DFT results

r²SCAN predicts that hole self-trapping in BeCN$_2$ (space group I$\bar{4}$2d) has an energy gain upon self-trapping of 0.51 eV, a trap level above the valence band edge of 1.90 eV and a distortion energy E$_{dist}$ of 1.39 eV.
r²SCAN predicts that an electron trapped by its own lattice distortion in AsGe$_2$P$_3$Zn$_2$ (space group C2) (remark: no self-trapped carrier was found) has an energy gain upon self-trapping of 0.00 eV.
r²SCAN gives a self-trapped electron in Cu4SiP8 (space group I41/a) (remark: no self-trapped carrier was found) an energy gain upon self-trapping of 0.00 eV.
r²SCAN gives an electron trapped by its own lattice distortion in ferroelectric orthorhombic O$_2$Zr an energy gain upon self-trapping of 0.28 eV, a level position below the CBM of 0.97 eV, a distortion energy E$_{dist}$ of 0.69 eV and a migration barrier of 0.06 eV.